compound; space group; system; method; remark; result
W2Ta; I4/mmm, No. 139; molybdenum dopant on a tungsten site (Mo_W), 1 in 18; r2SCAN+SOC; doubtful: it includes the strain energy of another functional's geometry; energy of substitution -0.1 eV
LaBaNO(100) slab; Pca2_1, No. 29; 11.1 Å film; r2SCAN meta-GGA; -; valence band maximum below the vacuum level 2.0 eV
InLaO3(10-10) slab; P6_3/mmc, No. 194; 13.2 Å film; r2SCAN meta-GGA; -; calculated bandgap energy 2.5 eV
PtSn2TiSe8; P2/m, No. 10; neutral selenium-site vacancy (V_Se) (next to 2 Sn and 1 Ti), 24-atom cell; r2SCAN+rVV10+SOC; -; near-Fermi-level density of states (DOS, window half-width ≈ 0.4 eV) 0.178 states/eV per atom